DFT results

[HSE06 hybrid DFT] PtAgCuAl9 [P4mm], Pb substituting for Al (site 9 of 9), 1 in 36: density of states within about 0.4 eV of the Fermi energy = 0.268 states/eV per atom
[r2SCAN+rVV10] HfMn2O8W [#65] (remark: not the ground state; doubtful): CBM effective mass = 1.58 m_0
[PBEsol+D3] Ga3InS4 [#160], tin-on-gallium substitution (site 1 of 3), 1 out of 12 (remark: doubtful: the moment doesn't fit the electron count, so bands are partly filled on this k-mesh): total spin moment ms of the cell = 0.697 μB, maximum local spin moment = 0.142 μB
[HSE12] InSSbSe2, neutral selenium vacancy defect (next to 3 Sb) in a sheet, 35-atom supercell (remark: doubtful): electron affinity = 4.26 eV
[HSE06 hybrid DFT] Hf2RhZn [#123]: calculated band gap = 0.00 eV
[PBEsol+SOC] zincblende SZn [#216], rhodium-on-zinc substitution, 12.5% Rh-doped (remark: doubtful: the moment doesn't fit the electron count, so bands are partly filled on this k-mesh): total spin moment ms of the cell = 1.435 μB, maximum local spin moment = 0.847 μB, magnitude of the largest atomic orbital magnetic moment = 0.142 μB
[PET-OMat-S (machine-learned potential)] CaGaGePd2 [#129], neutral gallium interstitial, pure-element reservoirs, 30-atom supercell: defect formation enthalpy ΔHf = 1.50 eV
[optB86b-vdW] SnPtS2Se2 [Cm], sheet, 4 layers: calculated band gap = 0.00 eV